- TiSnTe4 (space group I-4, tetragonal), In on the Sn site (In_Sn), 1 in 5: GGA-PBEsol energy of substitution 0.08 eV
- wurtzite MgSe (space group P63mc), S substituting for Se, 1 in 18: GGA-PBEsol energy of substitution -0.36 eV
- In4Ga4As3Sb5 (space group P1, triclinic), Se on the As site (Se_As) (site 2 of 2), 1 in 6: r²SCAN (remark: doubtful) energy of substitution -0.14 eV
- Ge2Bi2Te5 (space group R3m, rhombohedral), In on the Ge site (In_Ge) (site 2 of 2), 1 in 8: r²SCAN (remark: doubtful: it includes the strain energy of another functional's geometry) energy of substitution -0.49 eV
- BaW4O12 (space group Im-3m, cubic), Mo on the W site (Mo_W), 1 in 8: OFR2 (remark: doubtful: it includes the strain energy of another functional's geometry) energy of substitution 0.54 eV
- La5Cu2Bi (space group I4/mcm), Sb substituting for Bi, 1 in 4: r²SCAN energy of substitution -0.48 eV
- Sn3Ge3Si (space group Cm), In substituting for Sn (site 5 of 6), 1 in 18: r2SCAN+SOC (remark: doubtful: it includes the strain energy of another functional's geometry) energy of substitution -0.01 eV
- SbTe (space group P-3m1, trigonal), Cr on the Sb site (Cr_Sb) (site 3 of 3), 1 in 18: r²SCAN (remark: doubtful: it includes the strain energy of another functional's geometry) energy of substitution 1.12 eV
- LaZrTe3 (space group C2/m, monoclinic), Ti on the Zr site (Ti_Zr), 1 in 6: PET-OMat-S (machine-learned potential) energy of substitution 0.53 eV
- Zr2Fe2In (space group P4/mbm, tetragonal), Ti on the Zr site (Ti_Zr), 1 in 12: GGA-PBEsol energy of substitution 0.30 eV
- Cs2BaCd2Se4 (space group C2/m), Cl substituting for Se (3-fold site), 1 in 12: HSE energy of substitution 0.40 eV
- Y3CuO6 (space group P-1, triclinic), Er on the Y site (Er_Y) (6-fold site), 1 in 9: MACE-MPA-0 (machine-learned potential) energy of substitution -0.15 eV
- L12 MnPt3 (space group Pm-3m, cubic), Nb on the Mn site (Nb_Mn), 1 in 8: r²SCAN (remark: doubtful) energy of substitution -1.24 eV
- BaMgGa (space group P4/nmm, tetragonal), In on the Mg site (In_Mg), 1 in 8: PET-OMat-S (machine-learned potential) energy of substitution -0.60 eV
- ordered CaMg1.5Zn0.5 (space group R-3m, rhombohedral), In on the Zn site (In_Zn), 1 in 4: r²SCAN energy of substitution -0.76 eV
- Mg2InPN4 (space group Pmn21), Hg substituting for In, 1 in 8: r2SCAN+D3(BJ)-ATM (remark: doubtful: it includes the strain energy of another functional's geometry) energy of substitution 3.41 eV
- phi-AgIn2, Ta on the In site (Ta_In), 1 in 16: r2SCAN+SOC (remark: doubtful: it includes the strain energy of another functional's geometry) energy of substitution 2.19 eV
- BaMgH4 (space group Cmcm), Bi substituting for Mg, 1 in 8: LDA (remark: doubtful: it includes the strain energy of another functional's geometry) energy of substitution 3.85 eV
- B2 VRu (space group Pm-3m), Pb substituting for Ru, 1 in 16: LDA (remark: doubtful: it includes the strain energy of another functional's geometry) energy of substitution 2.80 eV
- Zr3GeO8 (space group I-42m, tetragonal), Co on the Ge site (Co_Ge), 1 in 4: r²SCAN (remark: doubtful: two programs disagree under PBEsol) energy of substitution 3.60 eV
- phosphorus (P), substitutional As (As_P) in a sheet, 1 in 48: r2SCAN+D4 energy of substitution 0.20 eV
- inverse trirutile WV2O6, Sn on the vanadium site (Sn_V), 1 in 8: LDA (remark: doubtful: it includes the strain energy of another functional's geometry) energy of substitution 3.34 eV
- BaAu2In (space group R-3m, rhombohedral), La on the Ba site (La_Ba), 1 in 8: GGA-PBEsol energy of substitution 0.12 eV
- ZrNbCN (space group Pmm2, orthorhombic), Se on the N site (Se_N) (next to 4 Nb and 2 Zr), 1 in 8: MACE-MPA-0 (machine-learned potential) energy of substitution 2.97 eV
- A15 Ta3Au (space group Pm-3n, cubic), In on the Au site (In_Au), 1 in 8: PET-OMAD-S (machine-learned potential) energy of substitution 0.71 eV
- Sr-åkermanite (Sr2MgSi2O7) (space group P-421m), Lu substituting for Sr, 1 in 8: r²SCAN (remark: doubtful) energy of substitution 2.23 eV
- Ta5Si3 (space group Fmmm), Co substituting for Si (site 1 of 3), 1 in 12: r2SCAN+rVV10 (remark: doubtful: it includes the strain energy of another functional's geometry) energy of substitution 1.90 eV
- D022 tantalum trialuminide, Pb on the Ta site (Pb_Ta), 1 in 9: GGA-PBEsol energy of substitution 4.16 eV
- ScAgGa (space group P31m, trigonal), Cu on the Ag site (Cu_Ag) (next to 3 Ga and 6 Sc), 1 in 9: r2SCAN+SOC (remark: doubtful: it includes the strain energy of another functional's geometry) energy of substitution -0.22 eV
- Cd3Se2Te (space group P31m, trigonal), Sb on the Cd site (Sb_Cd) (next to 4 Se), 1 in 18: GGA-PBEsol energy of substitution 2.13 eV
- CuSbS2 (space group P-1), Co substituting for Cu (2-fold site), 1 in 8: SevenNet-l3i5 (machine-learned potential) energy of substitution -0.17 eV
- fergusonite YNbO4 (space group C2/c), Bi substituting for Nb, 1 in 4: GGA-PBEsol energy of substitution 7.18 eV